Computed values

MnPSe3(01-12) surface (R-3), P termination above 2 Se, from the bulk band edges / r²SCAN+rVV10 / ionisation energy: 5.78 eV